Pt3Ga7 [Im-3m], (211) surface by r2SCAN → γ_surf 1.1 J/m^2
monoclinic TlPb2O2Cl3 (001) surface [C2/m] by optB86b-vdW → γ_surf 0.3 J/m^2
cubic intermetallic Pt2TiSn (111) surface [Fm-3m], alt. termination by r2SCAN+rVV10 (remark: perhaps lowered by a distortion) → γ_surf 1.4 J/m^2
antifluorite Ir2P (210) surface by PBE → γ_surf 1.9 J/m^2
Ca3Pd4Si4 [I4/mmm], (001) surface by r2SCAN → γ_surf 0.6 J/m^2
RbPd2 [Fd-3m], (111) surface, another cut by r2SCAN+rVV10 → γ_surf 0.8 J/m^2
La2Ni2Cd [P4/mbm], (201) surface, no spin by r2SCAN+rVV10 → γ_surf 1.1 J/m^2
cubic thallium tantalum oxide Tl2Ta2O7 (210) surface [Fd-3m] by r2SCAN → γ_surf 1.0 J/m^2
tetragonal intermetallic Mg5Pd4Pt2Hg (106) surface [P4mm] by r2SCAN → γ_surf 1.2 J/m^2
tetragonal ThGeS (001) surface [I4/mmm] by PBE → γ_surf 0.5 J/m^2
orthorhombic lanthanum rhodium platinum hydride La2RhPtH (111) surface [Amm2] by r2SCAN+rVV10 → γ_surf 1.1 J/m^2
cubic intermetallic SrCaPt (110) surface [F-43m] by PBE → γ_surf 0.6 J/m^2
tetragonal radium palladium phosphide RaPd2P2 (001) surface [P4/mmm], alt. termination by r2SCAN → γ_surf 0.9 J/m^2
rock-salt VC [Fm-3m], (100) surface by r2SCAN → γ_surf 1.3 J/m^2; vs experimental value: VC (Fm-3m): mean surface energy 1.35 J/m²
cubic radium platinum phosphide RaPtP (210) surface [P213] by r2SCAN → γ_surf 0.6 J/m^2
tetragonal NbMo4B2As (001) surface [I4/mcm] by r2SCAN+rVV10 → γ_surf 2.4 J/m^2